DFT results

According to r²SCAN+rVV10, a single Hf adatom at a close-packed step of fcc Co(100) (remark: this method missed its lab check on metal adatoms; the adatom is metastable, as it's lower once it enters or rearranges the surface) has an atomic adsorption energy at the ascending step edge, relative to the free atom (negative if bound) of -6.891 eV.